First-principles data

When rhombohedral Ga₂ScAlO₆ (space group R3, #146) (R3 order with 100% unlike pairs) is calculated with LDA (remark: doubtful: it includes the strain energy of another functional's geometry), the total energy minus that of the R3 configuration in which 75% of pairs are unlike is 4.974 meV/atom.